CS2 [Cmce], at 3 GPa
functional: LDA
lowest optical phonon frequency at Γ (imaginary shown as negative): 82.45 cm⁻¹